Computed values

Calculations on MgBeZn2O4 in I-42m with DFT (PBEsol) yield a calculated width of the largest electronic gap close to EF of 2.136 eV and a calculated energy of the lowest unoccupied state relative to the highest occupied state of 2.136 eV.
With HSE06+D3(BJ), we obtain for Zr2SnS6 in P-3m1 a calculated width of the largest electronic gap close to EF of 1.718 eV and a calculated energy of the lowest unoccupied state relative to the highest occupied state of 1.718 eV.